First-principles data

## Al3Sc in Pm-3m, I trapped at a vacancy of Al, I next to 4 Sc and 8 Al
r²SCAN results
shortest iodine-scandium distance: 2.91 angstrom
shortest iodine-aluminum distance: 3.06 angstrom
d(I–V_Al) with the vacancy at the nearest ideal Al site: 0.00 angstrom

## amorphous Al2O3 film surface with an areal OH density of 7.2/nm², reaction SiH3(nBu) → SiH2(nBu)* + H* (SiH3(nBu) = butylsilane), 1.11 nm² cell
HSE06-D3(BJ)//r2SCAN+rVV10 results
remark: not checked against measurements; one patch of a glass that a learned potential made; the product is barely a minimum; the slab has a lower form
ΔEr for forming the adsorbed products from the non-interacting reactants: 0.03 eV